rMS-RPBEl gives a neutral Sc monovacancy (V_Sc) in ScPd2Pb (space group Fm-3m, no. 225) (32-atom cell, chemical potentials of the pure elements) (remark: doubtful: it includes the strain energy of another functional's geometry) a formation energy of 2.92 eV.
optPBE-vdW gives a Mo atom occupying a Nb lattice site (Mo_Nb) (next to 1 C and 4 N) in AlNbCN (space group P3m1, no. 156) (1 of 12 replaced) a density of states within about 0.4 eV of the Fermi energy of 0.174 states/eV per atom.